Q: What does r²SCAN give for trigonal SrMgPd2Si2 [P-3m1]?
A: The DOS within ~0.2 eV of EF is 0.383 states/eV per atom.

Q: What does r²SCAN give for rhombohedral Ru3NiGa4 [R-3m] (lattice fixed to that of Ru3PtGa4)?
A: The DOS within ~0.2 eV of EF is 0.303 states/eV per atom.

Q: What does HSE give for orthorhombic TiCrAs2 [Pmc2_1] (lattice fixed to that of TiMoAs2)?
A: The DOS within ~0.2 eV of EF is 0.172 states/eV per atom.

Q: What does SCAN+rVV10 give for trigonal NbSn2S2Se4 [P3m1] (+2.4% (0001) biaxial strain)?
A: The DOS within ~0.2 eV of EF is 0.556 states/eV per atom and the ⟨σ∥⟩ (tension positive) is 2.792 GPa.

Task: estimate the BLYP result for tetragonal W4Fe [I4/m].
Answer: DOS within ~0.2 eV of EF 0.696 states/eV per atom, degree of spin polarisation around EF 22.24 % and largest single-site spin moment (m_max) 2.046 μ_B

Task: estimate the r2SCAN+SOC result for hexagonal Sn2S [P6_3/mmc].
Answer: DOS within ~0.2 eV of EF 0.357 states/eV per atom

Task: estimate the HSE03 result for cubic Co3Ge [Fm-3m].
Answer: DOS within ~0.2 eV of EF 0.421 states/eV per atom, degree of spin polarisation around EF -38.77 % and largest single-site spin moment (m_max) 1.942 μ_B

Q: What does rMS-RPBEl give for hexagonal Sn4C2TeSe [P-6m2] (under 9 GPa pressure) (remark: doubtful)?
A: The DOS within ~0.2 eV of EF is 0.362 states/eV per atom.

Q: What does GGA-PBEsol give for rhombohedral GeSi7 [R-3m] (+0.8% (0001) biaxial strain)?
A: The DOS within ~0.2 eV of EF is 0.449 states/eV per atom, the energy relative to the unstrained structure is 1.392 meV atom⁻¹ and the ⟨σ∥⟩ (tension positive) is 1.295 GPa.

Task: estimate the WC result for CoCuIn [I4mm] (at 12 GPa).
Answer: DOS within ~0.2 eV of EF 0.633 states/eV per atom and mean carrier speed at the Fermi energy 3.007 10⁵ m/s

Q: What does WC give for trigonal Y3PtLi2 [P-3m1]?
A: The DOS within ~0.2 eV of EF is 0.626 states/eV per atom.

Task: estimate the BLYP result for Zr2PdNi3In2 [P-4m2].
Answer: DOS within ~0.2 eV of EF 0.807 states/eV per atom